Relaxed structures from a DFT study of a free-standing 0.39 nm thick (001) film of W2N (I41/amd); 6 atomic layers, both faces W-terminated and cut 0.14 Å above the next N layer

They can include metastable forms, forms that only their symmetry keeps from distorting, and reference structures, such as a clean host or a free molecule. Many lattices were held, and may come from another functional.

A film (2 N and 4 W atoms), relaxed in PBEsol:
6
Lattice="4.2964 0 0 0 4.2964 0 0 0 17.3" pbc="T T F"
N 0 0 7.462
W 2.148 0 7.737
W 0 2.148 7.88
W 2.148 2.148 9.42
W 0 0 9.563
N 2.148 0 9.838

A film (2 N and 4 W atoms), relaxed in r2SCAN:
6
Lattice="4.2964 0 0 0 4.2964 0 0 0 17.3" pbc="T T F"
N 0 0 7.437
W 2.148 0 7.738
W 0 2.148 7.886
W 2.148 2.148 9.414
W 0 0 9.562
N 2.148 0 9.863
